{"formula": "trigonal Co₄Ge₂Ni₃", "sg": "P3̄m1", "xc": "HSE06 hybrid DFT", "density of states within about 0.2 eV of the Fermi level [states/eV per atom]": 0.186, "spin polarisation near the Fermi level [%]": 10.67, "largest spin moment on one atom [μB]": 1.968}
{"formula": "triclinic AgF₆Sn", "sg": "P1̄", "case": "+1.5% isotropic strain within the (001) plane", "xc": "OFR2", "density of states within about 0.2 eV of the Fermi level [states/eV per atom]": 0.619}
{"formula": "PdNiGe", "sg": "P4/nmm", "xc": "r2SCAN+rVV10", "density of states within about 0.2 eV of the Fermi level [states/eV per atom]": 0.150}
{"formula": "monoclinic Ga₃PtY₂", "sg": "Cm", "xc": "WC", "density of states within about 0.2 eV of the Fermi level [states/eV per atom]": 0.461}
{"formula": "orthorhombic Cu₂SnTe₃", "sg": "Imm2", "case": "external pressure of 1.5 GPa", "xc": "r2SCAN meta-GGA", "density of states within about 0.2 eV of the Fermi level [states/eV per atom]": 0.082}
{"formula": "tetragonal N₅Ti₄", "sg": "I4/m", "xc": "r2SCAN+SOC", "density of states within about 0.2 eV of the Fermi level [states/eV per atom]": 0.227}
{"formula": "MnCo2Al", "sg": "Fm-3m", "xc": "AM05", "density of states within about 0.2 eV of the Fermi level [states/eV per atom]": 0.546, "mean Fermi velocity [10⁵ m/s]": 1.568, "spin polarisation near the Fermi level [%]": 81.06, "largest spin moment on one atom [μB]": 2.613}
{"formula": "rhombohedral NiPdSi₄", "sg": "R3̄m", "xc": "DFT-LDA", "density of states within about 0.2 eV of the Fermi level [states/eV per atom]": 0.330}
{"formula": "tetragonal Co₂GaSc₃", "sg": "P4/mmm", "xc": "GGA-PBEsol", "density of states within about 0.2 eV of the Fermi level [states/eV per atom]": 0.510, "spin polarisation near the Fermi level [%]": 27.23, "shear modulus (Hill average) [GPa]": 52.33, "Young's modulus (Hill average) [GPa]": 135.0, "elastic constant C11 [GPa]": 177.3, "elastic constant C12 [GPa]": 74.79}
{"formula": "L12 Pt₃Sn", "sg": "Pm3̄m", "xc": "BEEF-vdW", "density of states within about 0.2 eV of the Fermi level [states/eV per atom]": 0.312, "mean Fermi velocity [10⁵ m/s]": 2.840}
{"formula": "tetragonal CaCuNiSi₂", "sg": "I4̄m2", "xc": "GGA-PBEsol", "density of states within about 0.2 eV of the Fermi level [states/eV per atom]": 0.499, "shear modulus (Hill average) [GPa]": 58.51, "Young's modulus (Hill average) [GPa]": 149.4, "elastic constant C11 [GPa]": 196.8, "elastic constant C12 [GPa]": 49.41, "elastic constant C13 [GPa]": 81.33}
{"formula": "tetragonal Ga₂LaY", "sg": "P4/mmm", "xc": "HSE06 hybrid DFT", "density of states within about 0.2 eV of the Fermi level [states/eV per atom]": 0.380, "mean Fermi velocity [10⁵ m/s]": 5.778, "shear modulus (Hill average) [GPa]": 35.97, "Young's modulus (Hill average) [GPa]": 90.31, "elastic constant C11 [GPa]": 86.33, "elastic constant C12 [GPa]": 50.32}
{"formula": "rhombohedral AuCa₂Ni₃", "sg": "R3̄m", "xc": "GGA-PBEsol", "density of states within about 0.2 eV of the Fermi level [states/eV per atom]": 0.836, "shear modulus (Hill average) [GPa]": 47.57, "Young's modulus (Hill average) [GPa]": 124.0, "elastic constant C11 [GPa]": 169.1, "elastic constant C12 [GPa]": 69.35, "elastic constant C13 [GPa]": 72.38}
{"formula": "monoclinic AuBrCl", "sg": "P2₁/m", "xc": "HSE06+D3(BJ)", "density of states within about 0.2 eV of the Fermi level [states/eV per atom]": 0.599}
{"formula": "tetragonal AlBaGa₂Zn", "sg": "I4̄m2", "case": "ε_[001] = +1%, uniaxial", "xc": "HSE06 hybrid DFT", "density of states within about 0.2 eV of the Fermi level [states/eV per atom]": 0.269, "energy relative to the unstrained cell [meV/atom]": 0.541, "uniaxial stress, positive in tension [GPa]": 0.683}
{"formula": "trigonal Cr₂Sb₂Sr", "sg": "P3̄m1", "xc": "HSE06 hybrid DFT", "density of states within about 0.2 eV of the Fermi level [states/eV per atom]": 0.227, "spin polarisation near the Fermi level [%]": 100, "shear modulus (Hill average) [GPa]": 20.80, "Young's modulus (Hill average) [GPa]": 54.26, "elastic constant C11 [GPa]": 76.20, "elastic constant C12 [GPa]": 36.61}
{"formula": "tetragonal MoPt₂Zn", "sg": "P4/mmm", "case": "in the MoRh₂Zn lattice", "xc": "GGA-PBEsol", "density of states within about 0.2 eV of the Fermi level [states/eV per atom]": 0.623, "mean Fermi velocity [10⁵ m/s]": 4.099}
{"formula": "tetragonal Cu₂Hf₃Zn", "sg": "P4/mmm", "xc": "r2SCAN+SOC", "density of states within about 0.2 eV of the Fermi level [states/eV per atom]": 0.662, "largest spin moment on one atom [μB]": 0.505, "largest orbital moment on one atom, in size [μB]": 0.054}
{"formula": "tetragonal AlCuPt₂", "sg": "P4/mmm", "xc": "HSE06 hybrid DFT", "density of states within about 0.2 eV of the Fermi level [states/eV per atom]": 0.157, "mean Fermi velocity [10⁵ m/s]": 7.408}
{"formula": "orthorhombic CNTaTi", "sg": "Pmm2", "xc": "GGA-PBEsol", "density of states within about 0.2 eV of the Fermi level [states/eV per atom]": 0.796, "mean Fermi velocity [10⁵ m/s]": 2.645, "shear modulus (Hill average) [GPa]": 134.6, "Young's modulus (Hill average) [GPa]": 347.2, "Drude plasma energy (mean over directions) [eV]": 4.083, "resistivity times mean free path, ρλ (mean over directions) [10⁻¹⁶ Ω m²]": 9.125}
{"formula": "orthorhombic Al₃Nb₂Pt", "sg": "Cmmm", "case": "+2% isotropic strain within the (001) plane", "xc": "r2SCAN meta-GGA", "density of states within about 0.2 eV of the Fermi level [states/eV per atom]": 0.399, "energy relative to the unstrained cell [meV/atom]": 8.338, "mean in-plane stress, positive in tension [GPa]": 3.661}
{"formula": "tetragonal GeNb₂Ni₂Si", "sg": "P4mm", "xc": "GGA-PBEsol", "density of states within about 0.2 eV of the Fermi level [states/eV per atom]": 0.818, "shear modulus (Hill average) [GPa]": 97.61, "Young's modulus (Hill average) [GPa]": 253.7, "elastic constant C11 [GPa]": 298.3, "elastic constant C12 [GPa]": 170.5, "elastic constant C13 [GPa]": 155.1}
{"formula": "rhombohedral Mn₃Mo₂Si", "sg": "R3̄m", "xc": "r2SCAN meta-GGA", "density of states within about 0.2 eV of the Fermi level [states/eV per atom]": 0.684, "spin polarisation near the Fermi level [%]": 58.29, "largest spin moment on one atom [μB]": 1.862}
{"formula": "trigonal CuW₂", "sg": "P3̄m1", "xc": "DFT-LDA", "density of states within about 0.2 eV of the Fermi level [states/eV per atom]": 0.637, "mean Fermi velocity [10⁵ m/s]": 4.384}
{"formula": "Ta4CP2N", "sg": "P-3m1", "case": "on the lattice of V4CP2N", "xc": "GGA-PBEsol", "density of states within about 0.2 eV of the Fermi level [states/eV per atom]": 0.344}
{"formula": "orthorhombic Ag₂In", "sg": "Cmcm", "xc": "GGA-PBEsol", "density of states within about 0.2 eV of the Fermi level [states/eV per atom]": 0.271, "Drude plasma energy (mean over directions) [eV]": 7.870, "resistivity times mean free path, ρλ (mean over directions) [10⁻¹⁶ Ω m²]": 10.10}
{"formula": "HfZrCuZn", "sg": "P4mm", "case": "on the lattice of HfZrPdZn", "xc": "optB88-vdW", "density of states within about 0.2 eV of the Fermi level [states/eV per atom]": 1.171, "mean Fermi velocity [10⁵ m/s]": 2.041}
{"formula": "rhombohedral CNTiV", "sg": "R3m", "case": "external pressure of 2.5 GPa", "xc": "r2SCAN+rVV10", "density of states within about 0.2 eV of the Fermi level [states/eV per atom]": 0.405, "mean Fermi velocity [10⁵ m/s]": 4.439}
{"formula": "ZrNbSe4", "sg": "P2/m", "xc": "LDA (VWN)", "density of states within about 0.2 eV of the Fermi level [states/eV per atom]": 0.480}
{"formula": "Pt5Pd", "sg": "Cmmm", "xc": "MS0", "density of states within about 0.2 eV of the Fermi level [states/eV per atom]": 1.643}
{"formula": "orthorhombic C₃Si₂Sn₃", "sg": "Fmm2", "case": "in the Ge₃Si₂C₃ lattice", "xc": "r2SCAN+SOC", "density of states within about 0.2 eV of the Fermi level [states/eV per atom]": 0.072}
{"formula": "cubic IrLiMgSn", "sg": "F4̄3m", "xc": "HSE06 hybrid DFT", "density of states within about 0.2 eV of the Fermi level [states/eV per atom]": 0.337, "mean Fermi velocity [10⁵ m/s]": 9.438, "shear modulus (Hill average) [GPa]": 51.89, "Young's modulus (Hill average) [GPa]": 135.1, "elastic constant C11 [GPa]": 147.3, "elastic constant C12 [GPa]": 96.83}